DFT results

Formula; Symmetry; System; Theory; Remark; Result
Ni3Pd; Imm2; -; EAM (force field); -; "shear modulus (Hill average) 55.68 GPa; Young's modulus (Hill average) 148.1 GPa; Poisson's ratio (Hill average) 0.330; longitudinal speed of sound in a polycrystal 4.762 km/s; transverse speed of sound in a polycrystal 2.400 km/s; elastic Debye temperature 348.7 K"
MnCo2Ga3; P4/mmm, tetragonal; in the MnCo2Al3 lattice; HSE06 hybrid DFT; -; "density of states within about 0.2 eV of the Fermi level 0.232 states/eV per atom; spin polarisation near the Fermi level -13.34 %; largest spin moment on one atom 4.215 μB"
Fe2Co5Ni5; C2/m, monoclinic; +0.5% isotropic strain within the (010) plane; HSE06 hybrid DFT; -; theoretical band gap 0.00 eV
TaRu7; Fm-3m, cubic; -; SevenNet-0 (machine-learned potential); without LO-TO splitting; highest zone-center phonon frequency 224 cm-1
Mg3Zr2TaZn3Sn3; P-1, triclinic; P-1 configuration, 67% heteroatomic pairs; GAM; -; density of states within about 0.4 eV of the Fermi level 0.449 states/eV per atom
CrAs2S4; P-1, triclinic; -; r2SCAN meta-GGA; doubtful: it includes the strain energy of another functional's geometry; formation energy -0.25 eV/atom
UCuC2; P4/nmm, tetragonal; -; MACE-MPA-0 (machine-learned potential); -; lowest optical phonon at the zone centre (negative if imaginary) 83.48 cm⁻¹
Cs2TaOBr5; I4mm, tetragonal; in the Cs2TaOCl5 lattice; HSE06 hybrid DFT; -; theoretical band gap 2.99 eV
Mo3Pt2Cu3; R32, rhombohedral; -; DFT (PBEsol); -; bulk modulus 205 GPa
SrCa2As2; P-3m1, trigonal; -; r2SCAN meta-GGA; -; formation energy -1.41 eV/atom
Ca2ScIn3O8; Cm, monoclinic; -; r2SCAN meta-GGA; -; theoretical band gap 3.05 eV
NiPt3Si8; Pm-3m, cubic; -1.2% isotropic strain within the (110) plane; AM05; -; volume 15.0 Å³/atom
Co3Ag6Sn2Bi; P3m1, trigonal; -; PET-OMat-S (machine-learned potential); -; volume 18.1 Å³/atom
ZrMnGaC; P-6m2, hexagonal; -; PBEsol+DMFT; -; "largest lasting moment of a d shell in the paramagnet 0.968 μB; largest instantaneous moment of a d shell 2.135 μB; mass enhancement of the quasiparticles 1.911"
MgNbFeAl; F-43m; -; HSE06 hybrid DFT; -; theoretical band gap 0.94 eV
TlInCdGeSe4; I222, orthorhombic; -; PET-MAD-S 1.6 (machine-learned potential); -; formation energy -0.49 eV/atom
MgLa2Co2; Cmmm, orthorhombic; [001] axis strained uniaxially by +2.4%; WC; -; "density of states within about 0.2 eV of the Fermi level 1.143 states/eV per atom; spin polarisation near the Fermi level -26.82 %; largest spin moment on one atom 0.793 μB"
GeCl2F3I; Cmce, orthorhombic; -; r²SCAN+D3(BJ); -; volume 22.9 Å³/atom
MnAl2; P4/mmm, tetragonal; 120° spin-spiral state; r2SCAN meta-GGA; doubtful; "largest spin moment on one atom 2.067 μB; energy relative to the parallel start 202.1 meV per Mn atom"
Ga4Al3NP6; R3m, rhombohedral; -; MACE-MPA-0 (machine-learned potential); -; bulk modulus 90 GPa
BiN2F5; Immm, orthorhombic; +1.5% isotropic strain within the (100) plane; evGW0@r²SCAN; -; theoretical band gap 7.28 eV
CrCo2Ge; P4/mmm; +1.6% biaxial strain in the (110) plane; PET-OMat-S (machine-learned potential); -; "energy relative to the unstrained cell 3.689 meV/atom; mean in-plane stress, positive in tension 3.144 GPa"
Rb2Sn2AsBi; P3m1, trigonal; in the Rb2Sn2SbBi lattice; SevenNet-l3i5 (machine-learned potential); -; "shear modulus (Hill average) 5.43 GPa; Young's modulus (Hill average) 13.62 GPa; elastic constant C11 15.41 GPa; elastic constant C12 4.36 GPa; elastic constant C13 6.08 GPa; elastic constant C33 20.76 GPa"
NiAs-type IrSn; -; +0.75% isotropic strain within the (11-20) plane; LDA (VWN); -; "density of states within about 0.2 eV of the Fermi level 0.397 states/eV per atom; mean Fermi velocity 7.660 10⁵ m/s"